Calculated properties

| Compound | System | Theory | Result |
|---|---|---|---|
| gaseous TaH2F | name: fluorodihydridotantalum | ωB97M-V//ωB97X-D3(BJ) | contribution of tantalum 5d atomic orbitals to the molecular orbital that loses an electron on vertical ionization 97 %; RMS radius of the orbital vacated by vertical ionization 1.3 Å |
| gaseous BiPh2⁻ | anion of: diphenylbismuth | ωB97M-V//ωB97X-D3(BJ) | 2S+1 (ground state) 1 |